Computed values

[r²SCAN] monoclinic Ir₅Mn in #12: bulk elastic modulus = 315 GPa
[r²SCAN] orthorhombic Ga₂PbO₄ in #40: bulk elastic modulus = 67 GPa